Calculated properties

[HSE06] monoclinic zirconium oxide, Si(Zr)-H(i) associate, charge 0, spin 1/2, about C1 symmetry, nucleus: Zr with 7 O at 2.04 to 2.27 Å, 3.37 Å from the atom with the most spin (remark: this charge is never the stable one): ⁹¹Zr nuclear quadrupole coupling constant (NQCC) = -15.6 MHz, nuclear quadrupole coupling asymmetry η = 0.59, local spin population from Voronoi analysis = 0.008 electrons, atomic s spin population ρ_s (PAW sphere) = 0.002 electrons, atomic p spin population ρ_p (PAW sphere) = 0.001 electrons, integrated d spin density inside the atomic PAW sphere = 0.006 electrons